[r²SCAN+rVV10] trigonal HfTaCN (P3m1), boron on the carbon site, substituted fraction x = 1/9: substitution energy = 0.98 eV
[DFT-HSE06] tetragonal Co2Ge(001) (P4/nmm), 11.7 Å slab: net magnetic moment μ = 1.20 μB/atom
[rev-vdW-DF2] monoclinic HfSn2S2Te3Se (Cm): average distance from Se to its 3 nearest neighbors = 2.708 angstrom, average distance from Te to its 3 nearest neighbors = 3.029 angstrom
[DFT-r2SCAN] Y3Ni2Zn (P4/mmm), neutral Y vacancy (next to 8 Ni and 6 Y), 24-atom cell: mean radial shift ⟨Δr⟩ of the defect's first neighbours (negative if inward) = 0.031 angstrom, max. displacement of host atoms = 0.980 angstrom
[DFT-r2SCAN] triclinic Rb2InBiBrCl5 (P1): theoretical band-gap energy = 2.18 eV
[r²SCAN-L] orthorhombic Pt2B (Fddd), neutral interstitial hydrogen atom, periodic cell with 24 atoms: near-Fermi-level density of states (DOS, window half-width ≈ 0.4 eV) = 0.265 states/eV per atom
[SCAN+rVV10] cubic NaMoF6 (Fm-3m): near-Fermi-level density of states (DOS, window half-width ≈ 0.2 eV) = 0.972 states/eV per atom, near-E_F spin polarization = 100 %, maximum local spin moment = 0.887 μ_B
[BEEF-vdW] trigonal Ga6P5Sb (P3m1), tin on the gallium site (site 2 of 6), substituted fraction x = 1/24 (remark: doubtful): M_tot per cell = 0.405 μ_B, maximum local spin moment = 0.039 μ_B